Simulation summary

Crystal; System; Functional; Remark; Voronoi spin population of the atom [electrons]
m-HfO2; Lu_Hf-Cu_i, charge -1, spin 1/2, about C1 symmetry, nucleus: Hf with 7 O at 2.08 to 2.30 Å and 1 Cu at 2.59 Å, 2.59 Å from the atom with the most spin; r2SCAN on HSE06 geometries; this charge is never the stable one; 0.159